At the DFT (LDA) level, a neutral Ni-on-Al antisite (site 2 of 2) in PtNiAl₂ [I4/mmm, No. 139] (32-atom cell) shows a density of states within about 0.4 eV of the Fermi level of 0.461 states/eV per atom.